{"compound": "pristine Ru(0001)", "system": "Cl atom (bonded to Si, and to Ru of the surface; one of 2 alike) of intact adsorbed Si(nPr)Cl3, coverage 0.99 × 10¹⁴ cm⁻²", "method": "PBEsol ΔSCF on r2SCAN+rVV10 geometries", "remark": "not checked against measurements; at best metastable, as a reacted form is lower", "core-level Cl 2p3/2 binding-energy shift (relative to Cl bonded to Si in gaseous Si(nPr)Cl3, after adding the adsorbate-free surface's work function) [eV]": -0.72}
{"compound": "Si", "space_group": "Fd-3m, #227", "system": "gold impurity on a silicon site at a pure-edge Lomer dislocation, Burgers vector 1/2⟨110⟩, line along ⟨110⟩, glide plane (001), core structure: 5/7 ring, one defect per 15.4 Å of line", "method": "r2SCAN meta-GGA", "remark": "this method missed its lab check; the crystal between the cell's cores is strongly sheared", "binding energy to the dislocation (positive if they attract, Fermi level at mid-gap, charge -1 at the core and 0 in the bulk) [eV]": 1.17, "binding energy to the dislocation (positive if they attract, charge +1) [eV]": 1.09, "binding energy to the dislocation (positive if they attract, charge 0) [eV]": 1.08, "binding energy to the dislocation (positive if they attract, charge -1) [eV]": 1.28}
{"compound": "Cu2O", "space_group": "Pn-3m, #224", "system": "Na atom occupying a Cu lattice site adjacent to an interstitial H atom, charge 0, C1 but nearly Cs symmetry, local vibrational mode: the 3rd highest of 3", "method": "r2SCAN meta-GGA", "share of the mode's kinetic energy (on the defect's H)": 0.92, "angle of the motion from a ⟨110⟩ direction (for the defect's H) [degrees]": 5}
{"compound": "gaseous Rh(C2H4)(CO)", "system": "name: carbonyl(ethylene)rhodium", "method": "ωB97M-V//ωB97X-D3(BJ)", "remark": "a ground state's spin is unsure", "change in the cation's energy on relaxing from the neutral's geometry [eV]": -0.89}
{"compound": "SiO2 on the polar faces of GaN", "system": "O atom (bonded to 2 Si at 1.60 to 1.61 Å with an angle of 162°; 6.0 Å into the amorphous SiO2 from the interface at the N face (000-1) of GaN) in a stack", "method": "HSE06 hybrid DFT", "remark": "one small model of the interface", "intrinsic-atomic-orbital (IAO) charge of O (ground state) [e]": -0.92}
{"compound": "amorphous Si3N4 film surface with NH2 and NH site densities of 4.3 and 4.3 nm⁻², respectively", "system": "reaction [C2H2N3]* + HfCl4 → Cl* + [C2H2N3]HfCl3 at a full inhibitor layer of 1,2,4-triazole (bound by triazole + NH2* → C2H2N3* + NH3; 3.4 per nm²), 1.16 nm² slab cell, gas phase at 10 Pa", "method": "transition-state theory on r2SCAN+rVV10", "remark": "not checked against measurements; its edge-sharing tetrahedra may be unusually reactive; one patch of a glass that a learned potential made; the slab has a lower form; with estimated vibrations", "log10 of the net rate per site in s⁻¹, ignoring competing reactions (150 °C)": -15.5, "log10 of the net rate per site in s⁻¹, ignoring competing reactions (250 °C)": -10.1, "log10 of the net rate per site in s⁻¹, ignoring competing reactions (350 °C)": -7.4}
{"compound": "YNiIn", "space_group": "P-62m, #189", "system": "DFT-r2SCAN optimised crystal structure", "method": "HSE06 + Boltzmann transport with a constant relaxation time", "remark": "the same calculation in r2SCAN missed its lab check on Hall coefficients for a constant mean free path; so anisotropic that a polycrystal's value can lie far from the mean", "ordinary weak-field Hall coefficient at 295 K (negative if electron-like) (field along a) [×10⁻¹⁰ m³/C]": 1.56, "ordinary weak-field Hall coefficient at 295 K (negative if electron-like) (field along c) [×10⁻¹⁰ m³/C]": 10.7, "ordinary weak-field Hall coefficient at 295 K (negative if electron-like) (averaged over directions) [×10⁻¹⁰ m³/C]": 4.59}
{"compound": "Al/Rh-terminated RhAl(110) surface with adsorbed Al(N(CH3)2)2F", "method": "optB88-vdW//rev-vdW-DF2", "remark": "the same calculation in rev-vdW-DF2 missed its lab check on binding energies", "harmonic free energy of adsorption at 10 Pa (200 °C) [eV]": -1.33, "harmonic free energy of adsorption at 10 Pa (300 °C) [eV]": -1.02, "harmonic free energy of adsorption at 10 Pa (400 °C) [eV]": -0.71}